formula & symmetry & system & method & A$_{iso}$(¹³C) [MHz] & ¹³C anisotropic hyperfine parameter b (A∥ = a + 2b) [MHz] & spin density integrated over the atom's Voronoi cell [electrons] \\
\hline
4H-SiC & - & Ta replacing Si (TaSi), 4H polytype, charge -1, spin 1, on the quasi-cubic site of Si, about C3v symmetry, nucleus: C with 3 Si at 1.86 Å and 1 Ta at 2.21 Å, 2.21 Å from the atom with the most spin & PBEsol on HSE06 geometries & -8.84 & -0.09 & 0.044 \\
C & Fd-3m & Be on C's site next to Mg on C's site, charge -1, spin 1/2, about Cs symmetry, nucleus: C with 3 C at 1.49 to 1.51 Å and 1 Mg at 1.94 Å, 2.83 Å from the atom with the most spin, mean of 2 alike & PBEsol on HSE06 geometries & 25.4 & 13.1 & 0.114 \\